transition state in the aqueous cleavage of the Al-O bond of Al(OH)2(H2O)-OSi(OH)3 (a cluster model of a silicate of Al) by water, 3 further explicit waters, in pure water, hydrolysis; at this point: Al-O breaks by ωB97M-V/SMD//B3LYP-D4 => Al-O Wiberg bond order (bond to the leaving group) 0.11, central Al atomic charge (IAO) 1.53 e, IAO charge q(O) of the leaving atom -0.87 e
third transition state in the aqueous cleavage of the Al-O bond of Al(OH)2(H2O)-OAl(OH)2(H2O) (a cluster model of Al2O3) by HO2⁻ (keeping its O-O bond), 3 further explicit waters, etchant at 1 mol/L, a path on which the metal first binds the new group; at this point: 3 H transfers by ωB97M-V/SMD//B3LYP-D4 => Al-O Wiberg bond order (bond to the leaving group) 0.61, central Al atomic charge (IAO) 1.51 e, IAO charge q(O) of the leaving atom -1.11 e
second transition state in the aqueous cleavage of the Al-O bond of Al(OH)2(H2O)-OSi(OH)3 (a cluster model of a silicate of Al) by F⁻, 3 further explicit waters, etchant at 1 mol/L, a path on which the metal first binds the new group; at this point: 2 H transfers by ωB97M-V/SMD//B3LYP-D4 => Al-O Wiberg bond order (bond to the leaving group) 0.36, central Al atomic charge (IAO) 1.48 e, IAO charge q(O) of the leaving atom -1.01 e
first transition state in the aqueous cleavage of the Al-O bond of Al(OH)2(H2O)-OSi(OH)3 (a cluster model of a silicate of Al) by H2O2 (keeping its O-O bond), 3 further explicit waters, etchant at 1 mol/L, a path on which the metal first binds the new group; at this point: Al-O forms by ωB97M-V/SMD//B3LYP-D4 => Al-O Wiberg bond order (bond to the leaving group) 0.58, central Al atomic charge (IAO) 1.53 e, IAO charge q(O) of the leaving atom -1.06 e, Wiberg bond order of the Al–O bond being formed 0.11
TS2 (Al(OH)2(H2O)-OAl(OH)2(H2O) + HCl, Al–O cleavage, Al2O3 cluster model, aq.), 3 further explicit waters, etchant at 1 mol/L, its parts already together, a path on which the metal first binds the new group; at this point: Al-O breaks by ωB97M-V/SMD//B3LYP-D4 => Al-O Wiberg bond order (bond to the leaving group) 0.10, central Al atomic charge (IAO) 1.35 e, IAO charge q(O) of the leaving atom -0.90 e
transition state in the aqueous cleavage of the Al-O bond of Al(OH)2(H2O)-OAl(OH)2(H2O) (a cluster model of Al2O3) by OH⁻, 3 further explicit waters, etchant at 1 mol/L, hydrolysis; at this point: Al-O breaks by ωB97M-V/SMD//B3LYP-D4 => Al-O Wiberg bond order (bond to the leaving group) 0.13, central Al atomic charge (IAO) 1.50 e, IAO charge q(O) of the leaving atom -0.93 e
second intermediate in the aqueous cleavage of the Al-O bond of Al(OH)2(H2O)-OSi(OH)3 (a cluster model of a silicate of Al) by HF2⁻ with NH4⁺, 3 further explicit waters, etchant at 1 mol/L, its parts already together, a path on which the metal first binds the new group; at this point: with the bond whole and a new group other than water on the metal by ωB97M-V/SMD//B3LYP-D4 => Al-O Wiberg bond order (bond to the leaving group) 0.59, central Al atomic charge (IAO) 1.61 e, IAO charge q(O) of the leaving atom -1.07 e
second intermediate in the aqueous cleavage of the Al-O bond of Al(OH)F(H2O)-OAl(OH)2(H2O) (a cluster model of Al2O3) by H2O2 (keeping its O-O bond), 3 further explicit waters, etchant at 1 mol/L, a path on which the metal first binds the new group; at this point: with the bond whole and a new group other than water on the metal by ωB97M-V/SMD//B3LYP-D4 => Al-O Wiberg bond order (bond to the leaving group) 0.38, central Al atomic charge (IAO) 1.49 e, IAO charge q(O) of the leaving atom -0.89 e
second transition state in the aqueous cleavage of the Al-O bond of Al(OH)2(H2O)-OAl(OH)2(H2O) (a cluster model of Al2O3) by HO2⁻ (keeping its O-O bond), 3 further explicit waters, etchant at 1 mol/L, a path on which the metal first binds the new group; at this point: 2 H transfers by ωB97M-V/SMD//B3LYP-D4 => Al-O Wiberg bond order (bond to the leaving group) 0.62, central Al atomic charge (IAO) 1.51 e, IAO charge q(O) of the leaving atom -1.11 e
intermediate that forms as HF cleaves the Al–O bond of an aqueous Al(OH)F(H2O)-OAl(OH)2(H2O) cluster representing Al2O3, 3 further explicit waters, etchant at 1 mol/L, a path on which the metal first binds the new group; at this point: with the bond whole and a new group other than water on the metal by ωB97M-V/SMD//B3LYP-D4 => Al-O Wiberg bond order (bond to the leaving group) 0.36, central Al atomic charge (IAO) 1.52 e, IAO charge q(O) of the leaving atom -0.89 e
transition state in the aqueous cleavage of the Al-O bond of [Al(H2O)5-OH2]³⁺ by water, 3 further explicit waters, in pure water, water exchange; at this point: Al-O breaks by ωB97M-V/SMD//B3LYP-D4 (remark: continuum solvation is poor at so high a charge) => Al-O Wiberg bond order (bond to the leaving group) 0.09, central Al atomic charge (IAO) 1.60 e, IAO charge q(O) of the leaving atom -0.74 e
first transition state in the aqueous cleavage of the Al-O bond of Al(OH)2(H2O)-OSi(OH)3 (a cluster model of a silicate of Al) by NH3, 3 further explicit waters, etchant at 1 mol/L, a path on which the metal first binds the new group; at this point: Al-N forms by ωB97M-V/SMD//B3LYP-D4 => Al-O Wiberg bond order (bond to the leaving group) 0.56, central Al atomic charge (IAO) 1.51 e, IAO charge q(O) of the leaving atom -1.07 e, Wiberg bond order of the Al–N bond being formed 0.10
the first intermediate in the aqueous cleavage of the Al-O bond of Al(OH)2(H2O)-OSi(OH)3 (a cluster model of a silicate of Al) by H2PO4⁻, 3 further explicit waters, etchant at 1 mol/L, a path on which the metal first binds the new group; at this point: with the bond whole and a new group other than water on the metal by ωB97M-V/SMD//B3LYP-D4 => Al-O Wiberg bond order (bond to the leaving group) 0.58, central Al atomic charge (IAO) 1.52 e, IAO charge q(O) of the leaving atom -1.07 e
first transition state of Al-O bond breaking in the aqueous etching of Al2O3 by HCl (modeled with the Al(OH)2(H2O)-OAl(OH)2(H2O) cluster), 3 further explicit waters, etchant at 1 mol/L, its parts already together, a path on which the metal first binds the new group; at this point: Al-Cl forms by ωB97M-V/SMD//B3LYP-D4 => Al-O Wiberg bond order (bond to the leaving group) 0.44, central Al atomic charge (IAO) 1.51 e, IAO charge q(O) of the leaving atom -0.90 e, Wiberg bond order of the Al–Cl bond being formed 0.23
AlF2(H2O)-OAl(OH)2(H2O) cluster model of Al2O3 in the second intermediate state of aluminum–oxygen bond scission by HF2⁻ in water, 3 further explicit waters, etchant at 1 mol/L, a path on which the metal first binds the new group; at this point: with the bond whole and a new group other than water on the metal by ωB97M-V/SMD//B3LYP-D4 => Al-O Wiberg bond order (bond to the leaving group) 0.32, central Al atomic charge (IAO) 1.51 e, IAO charge q(O) of the leaving atom -0.89 e
first transition state in the aqueous cleavage of the Al-O bond of Al(OH)2(H2O)-OSi(OH)3 (a cluster model of a silicate of Al) by H3PO4, 3 further explicit waters, etchant at 1 mol/L, a path on which the metal first binds the new group; at this point: Al-O forms by ωB97M-V/SMD//B3LYP-D4 => Al-O Wiberg bond order (bond to the leaving group) 0.59, central Al atomic charge (IAO) 1.56 e, IAO charge q(O) of the leaving atom -1.07 e, Wiberg bond order of the Al–O bond being formed 0.11